We ran r2SCAN meta-GGA on neutral antisite silver on the lithium sublattice (Ag_Li) in LiRaAgAs2 [I-4m2] (supercell size: 25 atoms, reference: pure elements) and found that its formation enthalpy is 1.26 eV.
When a neutral antimony vacancy defect (Vac_Sb) (site 2 of 5) in In5GaPSb5 [Cm] (supercell size: 36 atoms, reference: pure elements) is calculated with HSE06 hybrid DFT (remark: doubtful: it includes the strain energy of another functional's geometry), the formation enthalpy is 2.58 eV.